Formula; System; Functional; Remark; Result
S_Ge or S_Si at the Si₀.₇₅Ge₀.₂₅/Si(001) interface; 1.69×10¹⁴ per cm²; HSE06 hybrid DFT; the alloy is an ordered stand-in; "E(impurity at interface) − E(impurity in bulk Si) -0.07 eV; ΔE_seg (Si₀.₇₅Ge₀.₂₅ bulk → interface) 0.01 eV; transfer energy from bulk Si to bulk Si₀.₇₅Ge₀.₂₅ -0.08 eV"
TiC(111)/4H-SiC(0001̄) interface with N substituted for C; 3.05×10¹⁴ per cm²; HSE06 hybrid DFT; "a lone dopant may differ; an idealized interface; the same calculation in r2SCAN failed its lab check on Si and Ge"; "segregation energy referenced to the 4H-SiC interior (negative favours the interface) -1.83 eV; ΔE_seg (TiC bulk → interface) 0.70 eV; impurity energy difference between bulk TiC and bulk 4H-SiC, E(TiC) − E(4H-SiC) -2.52 eV; n-SBH shift relative to the undoped interface 0.04 eV"
interfacial indium impurity on silicon lattice sites, Er₃Si₅(0001) on Si(111); 0.65×10¹⁴ per cm²; r2SCAN meta-GGA; "the reference site may not be converged; an idealized interface; this method failed its lab check"; "E(impurity at interface) − E(impurity in bulk Si) -0.95 eV; ΔE_seg (Er₃Si₅ bulk → interface) 0.06 eV"
interfacial arsenic impurity on silicon lattice sites, TiSi(101) on Si(001); 1.69×10¹⁴ per cm²; HSE06 hybrid DFT; "a nearly equal site gives another shift; an idealized interface; the same calculation in r2SCAN failed its lab check"; "E(impurity at interface) − E(impurity in bulk Si) -0.83 eV; ΔE_seg (TiSi bulk → interface) -0.39 eV; transfer energy from bulk Si to bulk TiSi -0.44 eV; n-SBH shift relative to the undoped interface -0.37 eV"
interfacial sulfur impurity on silicon lattice sites, MoSi₂(001) on Si(110); 1.59×10¹⁴ per cm²; r2SCAN meta-GGA; "the contact is strongly strained; the reference site may not be converged; an idealized interface; this method failed its lab check"; "E(impurity at interface) − E(impurity in bulk Si) -1.96 eV; ΔE_seg (MoSi₂ bulk → interface) -1.67 eV; transfer energy from bulk Si to bulk MoSi₂ -0.28 eV"
H as an interstitial at the interface of TiN(111) on GaN(10-10); 3.03×10¹⁴ per cm²; HSE06 hybrid DFT; "the contact is strongly strained; the reference site may not be converged; a lone dopant may differ; an idealized interface; the same calculation in r2SCAN failed its lab check on Si and Ge"; "ΔE_seg (GaN bulk → interface) -4.30 eV; ΔE_seg (TiN bulk → interface) -3.39 eV; E(dopant in TiN) − E(dopant in GaN) -0.91 eV"
gold contact on beta-phase Ga₂O₃, Au(001)/β-Ga₂O₃(100), with nitrogen on the oxygen site at the interface; 0.94×10¹⁴ per cm²; r2SCAN meta-GGA; "an idealized interface; this method failed its lab check on Si and Ge"; "interface segregation energy, referenced to the dopant in bulk β-Ga₂O₃ -1.38 eV; n-SBH shift relative to the undoped interface 0.20 eV"
Na as an interstitial at the interface of SiO2 on Si(110), abrupt model; 1.59×10¹⁴ per cm²; HSE06 hybrid DFT; "a lone dopant may differ; an idealized interface; this method failed its lab check"; E(impurity at interface) − E(impurity in bulk Si) -2.46 eV
Si₀.₅Ge₀.₅/Si(001) heterojunction with Cl incorporated interstitially at the interface; 0.84×10¹⁴ per cm²; r2SCAN meta-GGA; the alloy is an ordered stand-in; "E(impurity at interface) − E(impurity in bulk Si) -0.07 eV; ΔE_seg (Si₀.₅Ge₀.₅ bulk → interface) -0.01 eV"
Be in place of Ge or Si at the interface of Ge on Si(110); 1.59×10¹⁴ per cm²; r2SCAN meta-GGA; -; "E(impurity at interface) − E(impurity in bulk Si) -1.14 eV; E(impurity at interface) − E(impurity in bulk Ge) 0.17 eV; E(impurity in Ge) − E(impurity in Si) -1.31 eV"
C in place of As at the interface of ErAs(001) on GaAs(001), ending in As; 0.78×10¹⁴ per cm²; r2SCAN meta-GGA; "an idealized interface; this method failed its lab check on Si and Ge"; "ΔE_seg (GaAs bulk → interface) -0.20 eV; ΔE_seg (ErAs bulk → interface) -1.04 eV"
B in place of Ge or Si at the interface of Ge on Si(110); 0.8×10¹⁴ per cm²; r2SCAN meta-GGA; -; "E(impurity at interface) − E(impurity in bulk Si) -0.30 eV; E(impurity at interface) − E(impurity in bulk Ge) 0.10 eV"
platinum substitution for nickel at the NiSi(212)/Si(001) interface; 1.69×10¹⁴ per cm²; r2SCAN meta-GGA; "the contact is strongly strained; an idealized interface; this method failed its lab check"; ΔE_seg (NiSi bulk → interface) -0.23 eV
Co_Ti at the C49-TiSi₂(010)/Si₀.₅Ge₀.₅(001) interface; 0.81×10¹⁴ per cm²; r2SCAN meta-GGA; "another sort of site lies lower; an idealized interface; this method failed its lab check"; "ΔE_seg from C49-TiSi₂ -1.56 eV; n-SBH shift relative to the undoped interface 0.02 eV"
As in place of Si at the interface of ZrSi2(010) on Si(001); 1.69×10¹⁴ per cm²; HSE06 hybrid DFT; "the contact is strongly strained; an idealized interface; the same calculation in r2SCAN failed its lab check"; "E(impurity at interface) − E(impurity in bulk Si) -0.77 eV; ΔE_seg (ZrSi₂ bulk → interface) 0.14 eV; transfer energy from bulk Si to bulk ZrSi₂ -0.91 eV"
Li as an interstitial at the interface of SiO2 on Si(001), graded model; 0.42×10¹⁴ per cm²; r2SCAN meta-GGA; "an idealized interface; this method failed its lab check"; E(impurity at interface) − E(impurity in bulk Si) -1.38 eV
C in place of Ge or Si at the interface of C49-TiSi2(010) on Si0.5Ge0.5(001); 0.81×10¹⁴ per cm²; r2SCAN meta-GGA; "another sort of site lies lower; an idealized interface; this method failed its lab check"; "ΔE_seg (Si₀.₅Ge₀.₅ bulk → interface) -0.67 eV; ΔE_seg from C49-TiSi₂ -0.64 eV; n-SBH shift relative to the undoped interface 0.00 eV"
interfacial antimony impurity on germanium lattice sites, NiGe(010) on Ge(001); 1.55×10¹⁴ per cm²; HSE06 hybrid DFT; "the reference site may not be converged; a lone dopant may differ; an idealized interface; the same calculation in r2SCAN failed its lab check"; "E(impurity at interface) − E(impurity in bulk Ge) -0.99 eV; ΔE_seg (NiGe bulk → interface) -0.40 eV; transfer energy from bulk Ge to bulk NiGe -0.58 eV"
gold contact on InP, Au(001)/InP(001), with carbon on the phosphorus site at the interface; 0.72×10¹⁴ per cm²; r2SCAN meta-GGA; "the reference site may not be converged; an idealized interface; this method failed its lab check on Si and Ge"; ΔE_seg (InP bulk → interface) -0.41 eV
Nb_Ti at the C49-TiSi₂(010)/Si₀.₅Ge₀.₅(001) interface; 1.62×10¹⁴ per cm²; HSE06 hybrid DFT; "an idealized interface; the same calculation in r2SCAN failed its lab check"; "ΔE_seg from C49-TiSi₂ -0.31 eV; n-SBH shift relative to the undoped interface 0.04 eV"
S in place of Si at the interface of NiSi2(001) on Si(001); 1.69×10¹⁴ per cm²; r2SCAN meta-GGA; "a lone dopant may differ; an idealized interface; this method failed its lab check"; "E(impurity at interface) − E(impurity in bulk Si) -0.61 eV; ΔE_seg (NiSi₂ bulk → interface) -0.64 eV; transfer energy from bulk Si to bulk NiSi₂ 0.03 eV; n-SBH shift relative to the undoped interface -0.01 eV"
Te in place of Si at the interface of MoSi2(110) on Si(111); 1.95×10¹⁴ per cm²; HSE06 hybrid DFT; "the contact is strongly strained; a lone dopant may differ; an idealized interface; the same calculation in r2SCAN failed its lab check"; "E(impurity at interface) − E(impurity in bulk Si) -1.70 eV; ΔE_seg (MoSi₂ bulk → interface) -3.45 eV"
Ti-site Sc at the interface of TiSi₂(311) (C54 structure) with silicon (111); 1.3×10¹⁴ per cm²; r2SCAN meta-GGA; "the contact is strongly strained; an idealized interface; this method failed its lab check"; E_seg (bulk C54-TiSi₂ → interface) -0.62 eV
P in place of Si at the interface of C49-TiSi2(010) on Si(001); 1.69×10¹⁴ per cm²; HSE06 hybrid DFT; "the contact is strongly strained; the reference site may not be converged; an idealized interface; the same calculation in r2SCAN failed its lab check"; "E(impurity at interface) − E(impurity in bulk Si) -1.73 eV; ΔE_seg from C49-TiSi₂ -1.06 eV; ΔE_partition (Si → C49-TiSi₂) -0.67 eV"